Simulation summary

| Compound | System | Functional | Remark | Transition-state energy relative to the gas-phase reactant [eV] |
|---|---|---|---|---|
| CH3CH(CH3)OH* → CH3CH(CH2)OH* + H* on acac-precovered Ru(0001) (2.5 acac/nm²) | 1.59 nm² cell, acac: acetylacetonate | r2SCAN+rVV10//rev-vdW-DF2 | the same calculation in rev-vdW-DF2 missed its lab check on clean surfaces' barriers; any barrier to entering the layer is left out | -0.08 |
| SiH3N(CH3)2* dissociation to SiH2N(CH3)2* and H* on C6H6-precovered (1.7 nm⁻²), Si-terminated C54-TiSi2(111) | 1.82 nm² surface supercell | RPBE//rev-vdW-DF2 | any barrier to entering the layer is left out | 0.04 |
| H loss from adsorbed SiHCl3 to give SiCl3* and H* on Co/Si-terminated CoSi(100) with 20.5 atoms/nm² of predeposited Co | 1.17 nm² surface supercell | r2SCAN+rVV10//rev-vdW-DF2 | the same calculation in rev-vdW-DF2 missed its lab check on clean surfaces' barriers; the energy of spin polarization is rev-vdW-DF2's; the path may rise further; only an estimate, as no saddle converged; the slab's lower magnetic state isn't used; further bonds break past the saddle | -0.85 |
| Mo(C6H6)2* dissociation into Mo(C6H6)* and C6H6* on Mo(321) with 6.6 preadsorbed CO per nm² | 1.67 nm² surface supercell | r2SCAN+rVV10//rev-vdW-DF2 | the same calculation in rev-vdW-DF2 missed its lab check on clean surfaces' barriers; the saddle has no imaginary mode on a rigid slab; a lower path may have been missed | -3.22 |